Computed values

formula & symmetry & case & functional & remark & result \\
\hline
WN & Pm-3m & O trapped at a vacancy of N, O next to 4 W, including the vacancy's formation, O taken from O2 gas, removed N referred to the pure element & PBEsol on rescaled r2SCAN geometries & not checked against measurements & energy of solution ΔE_sol (ZPE not included) -2.01 eV; energy of solution corrected for zero-point vibrations using r2SCAN frequencies -1.98 eV \\
a single Ti adatom on Ag(111) under 1.5% of biaxial compression & - & - & transition-state theory on RPBE with r2SCAN+rVV10's prefactor & not checked against measurements; only a scale, as the barrier is under 3 kT & adatom hop rate per path along the easy diffusion direction at 25 °C 1e+12 s⁻¹; adatom hop rate per path along the easy diffusion direction at 100 °C 1.1e+12 s⁻¹; adatom hop rate per path along the easy diffusion direction at 250 °C 1.3e+12 s⁻¹; adatom hop rate per path along the easy diffusion direction at 400 °C 1.3e+12 s⁻¹ \\
reaction Rh(cod)(Cp)* + O* → Rh(Cp)* + cyclo[CH(O)CH2CH2CHCHCH2CH2CH]* on Rh(211) precovered with 7.9 O per nm² & - & 1.78 nm² cell, cod: 1,5-cyclooctadiene & harmonic transition-state theory on RPBE//rev-vdW-DF2 & the surface itself rearranges; the layer rearranges into a higher form than its reference, and a lower one may exist; an adsorbate's ring lies on the surface, and has nearly left its metal; the barrier may be too high, as the path starts above the reactants' lowest state; the barrier may be too low, as DFT didn't follow the whole path; DFT didn't follow the whole path; may be too fast, as any rise to the separated fragments isn't counted & log10 k_fwd (s⁻¹ per site, unit coverages) at 200 °C 13.0; log10 k_fwd (s⁻¹ per site, unit coverages) at 300 °C 13.1; log10 k_fwd (s⁻¹ per site, unit coverages) at 400 °C 13.1 \\
N2 on Al-terminated NiAl(100) & - & - & optB88-vdW//rev-vdW-DF2 & the same calculation in rev-vdW-DF2 missed its lab check & ΔE_ads (negative for stable adsorption) -1.08 eV; formation energy with NH3(g) and H2(g) as reference states 0.47 eV \\
4H-CSi & P63mc & complex of a Ga atom occupying a Si lattice site and a Mg atom occupying a Si lattice site (Ga_Si–Mg_Si), 4H polytype, q = -1, S = 1, h and k sites of the Si sublattice, near-C1 symmetry & DD-PBE0 on HSE06 geometries & such values missed their lab check; the ground state is unsure; not corrected for spin contamination; D's sign means little & axial ZFS D_SS from the spin-spin interaction alone -1506 MHz; magnitude of the zero-field splitting parameter E (spin-spin contribution only) 461 MHz \\
the reaction Pt(CH2CHCH2)(CH2CHCH)* → Pt(CH2CHCH2)* + CH2CHCH* on Pt(111) & - & - & RPBE//rev-vdW-DF2 & - & transition-state energy relative to the adsorbed reactant 0.38 eV \\
ordered AlSb0.75As0.25 & P-43m & vanadium atom occupying an Al lattice site, atomically ordered alloy, growth limit most favourable to defect formation, vanadium and aluminum chemical potentials of -0.44 and -0.3 eV, respectively, measured from the elements & r2SCAN+rVV10 with HSE06 band edges & not checked against measurements & formation energy (charge +2, Fermi level at VBM) 2.08 eV; formation energy (charge 0, Fermi level at VBM) 1.34 eV; formation energy (charge -1, Fermi level at VBM) 2.45 eV; formation energy (charge -2, Fermi level at VBM) 4.56 eV; energy of defect formation with the Fermi level at the gap centre 1.34 eV \\
bare (100) surface of TiC & - & ordered monolayer of the carboxylic acid C13H26O2 (R-COOH → RCOO* + ½ H2, R = dodecyl), surface density 4.29 molecules per nm², 2 in each cell & BEEF-vdW on rev-vdW-DF2 geometries & not checked against measurements & SAM formation energy per molecule vs the unfunctionalized surface and gas-phase precursor (negative if exothermic) -1.67 eV; work function Φ of the uncoated substrate 4.65 eV \\